* (101) surface of α-cristobalite SiO2 with a single-silanol density of 4.9 nm⁻², C atom (in a molecule with no bond to the surface; bonded to H and 2 C; one of 3 alike) of intact adsorbed pyridine, adsorbate coverage of 0.61 per nm²: r2SCAN ΔSCF on r2SCAN+rVV10 geometries (remark: not checked against measurements) ΔEB(C 1s) vs. C bonded to H and 2 C in pyridine gas, averaged over 3 such atoms -0.02 eV, initial-state part of the C 1s shift (relative to C bonded to H and 2 C in gaseous pyridine, a mean over 3 such atoms) 0.63 eV, final-state (screening) part of the C 1s shift (relative to C bonded to H and 2 C in gaseous pyridine, a mean over 3 such atoms) -0.65 eV
* Ru(0001) surface with a 1/4 ML p(2×2) oxygen adlayer in hcp hollow sites, C atom (bonded to H, 2 C and Ru; one of 4 alike) of intact adsorbed tricarbonyl(1,3-cyclohexadiene)ruthenium, adsorbate coverage of 0.99 per nm²: RPBE ΔSCF on r2SCAN+rVV10 geometries (remark: not checked against measurements) core-level C 1s binding-energy shift (relative to C bonded to H, 2 C and Ru in gaseous Ru(chd)(CO)3, a mean over 4 such atoms, after adding the adsorbate-free surface's work function) -1.42 eV
* bare (010)-oriented β-Ga2O3 surface, C atom (bonded to 2 H, O and C) of intact adsorbed EtOH, adsorbate coverage of 0.73 per nm²: PBEsol ΔSCF on r2SCAN+rVV10 geometries (remark: not checked against measurements; the surface is metastable, as it has a lower form) ΔEB C 1s (ref. C bonded to 2 H, O and C in gaseous EtOH) 0.21 eV
* uncovered (111) face of copper, C atom (bonded to 3 H and N; one of 2 alike) of intact adsorbed Me2NNH2, adsorbate coverage of 1.14 per nm²: RPBE ΔSCF on r2SCAN+rVV10 geometries (remark: not checked against measurements; the hole is probably overscreened in this small cell) core-level C 1s binding-energy shift (relative to C bonded to 3 H and N in gaseous Me2NNH2, a mean over 2 such atoms, after adding the adsorbate-free surface's work function) -0.37 eV
* amorphous InGaZnO4 with 6.9 OH per nm², C atom (in C8H23N2Si; bonded to 2 H, N and C; one of 4 alike) of reacted SiH2(NEt2)2 (turned into C8H23N2Si (with H from the slab, on Ga and O)), coverage 0.43 per nm²: PBEsol ΔSCF on r2SCAN+rVV10 geometries (remark: not checked against measurements; one small patch, and a learned potential made the glass; the surface is metastable, as it has a lower form; other products may be lower) C 1s XPS binding-energy shift from gaseous BDEAS C bonded to 2 H, N and C -0.46 eV
* uncovered (111) face of rhodium, C atom (in CO; bonded to O, and to 3 Rh of the surface; one of 2 alike) of the adsorbed product of the step Co(C5H5)(CO)* → Co(C5H5)* + CO* (earlier: CoCp(CO)2 dissociates at its bond to CO), adsorbate coverage of 1.01 per nm²: RPBE ΔSCF on r2SCAN+rVV10 geometries (remark: not checked against measurements; may be in another magnetic state; the product may have lower forms) C 1s CLS (ref. C bonded to O and Co in gaseous Co(C5H5)(CO)2, work function of the adsorbate-free surface added) -2.35 eV
* chlorinated m-HfO2(-111) with 2.3 terminal Cl per nm² plus 6.9 bridging Cl per nm², C atom (bonded to H and 2 O) of intact adsorbed HCOOH, adsorbate coverage of 0.76 per nm²: PBEsol ΔSCF on r2SCAN+rVV10 geometries (remark: not checked against measurements; less sure, as electrons probably drifted into a level that the hole pulls down) C 1s binding energy shift vs. gaseous HCOOH (reference C bonded to H and 2 O) -0.51 eV
* β-Si3N4(0001) surface with 6.0 NH2 and 6.0 NH groups per nm², C atom (in a molecule with no bond to the surface; bonded to 2 H and 2 C) of intact adsorbed EtCOOH, adsorbate coverage of 0.67 per nm²: PBEsol ΔSCF on r2SCAN+rVV10 geometries (remark: not checked against measurements) core-level C 1s binding-energy shift (relative to C bonded to 2 H and 2 C in gaseous EtCOOH) -1.90 eV
* SiO2/4H-SiC (polar faces, model 3), C atom (bonded to 1 H at 1.10 Å and 3 Si at 1.92 to 1.97 Å; bonded to the added H; 3.8 Å into the 4H-SiC from the interface at the Si face (0001) of 4H-SiC) at interstitial H (charge +1; 4.5 Å into the 4H-SiC from the interface at the Si face (0001) of 4H-SiC) in a stack: HSE06 ΔSCF (remark: atoms' shifts narrowly missed their lab check; one small model of the interface) ΔBE(C 1s) vs. the interior average of defect-free 4H-SiC 1.62 eV
* bare Si(111) reconstructed 2×2 with adatoms and rest atoms, C atom (in CO; bonded to O, and to 2 Si of the surface) of reacted CO (inserted into a surface Si-Si bond), adsorbate coverage of 0.65 per nm²: r2SCAN ΔSCF on r2SCAN+rVV10 geometries (remark: not checked against measurements; the real surface's full reconstruction is left out; other products may be lower; less sure, as electrons probably drifted into a level that the hole pulls down) C 1s XPS chemical shift referenced to the C atom bonded to O in the free CO molecule -5.93 eV, final-state component ΔE_final of the C 1s shift from C bonded to O in CO gas -5.89 eV
* hydroxylated α-Al2O3(0001), with 15.3 bridging OH per nm², C atom (in C6H18N3Zr; bonded to 3 H and N; one of 6 alike) of the adsorbed product of the step O-H* + Zr(NMe2)4 → O-Zr(NMe2)3* + HNMe2, coverage 0.73 per nm²: r2SCAN ΔSCF on r2SCAN+rVV10 geometries (remark: not checked against measurements; the product may have lower forms) C 1s chemical shift relative to C bonded to 3 H and N in gaseous tetrakis(dimethylamido)zirconium, averaged over 8 such atoms -1.49 eV, initial-state part of the C 1s shift (relative to C bonded to 3 H and N in gaseous Zr(NMe2)4, a mean over 8 such atoms) -0.69 eV, final-state effect on the C 1s BE shift relative to C bonded to 3 H and N in gaseous Zr(NMe2)4, an average over 8 such atoms -0.80 eV
* hydroxylated monoclinic ZrO2(-111) surface (4.5 bridging OH/nm²), C atom (bonded to 2 H, N and C; one of 3 alike) of intact adsorbed NEt3, adsorbate coverage of 0.75 per nm²: PBEsol ΔSCF on r2SCAN+rVV10 geometries (remark: not checked against measurements) core-level C 1s binding-energy shift (relative to C bonded to 2 H, N and C in gaseous NEt3) -0.73 eV